Simulation summary

Crystal	Theory	Remark	Result
I atom transfer from adsorbed AlFI₂ to the Al-terminated Al₃Ta(110) surface, leaving AlFI*	optB88-vdW//rev-vdW-DF2	the same calculation in rev-vdW-DF2 missed its lab check	forward activation barrier from the adsorbed reactant 0.48 eV; transition-state level on the energy profile, with the gas-phase reactant as zero -2.15 eV
the reaction SiHOH* → SiOH* + H* on Mo(111)	r2SCAN+rVV10//rev-vdW-DF2	the same calculation in rev-vdW-DF2 missed its lab check	forward activation barrier from the adsorbed reactant 0.11 eV